DFT results

NbMoPt4Si6 [Pm]
functional: DFT-PBEsol
mean atomic volume: 14.8 Å3/atom

Nb₂O₆PbSr [#123]
functional: DFT-PBEsol
mean atomic volume: 13.1 Å3/atom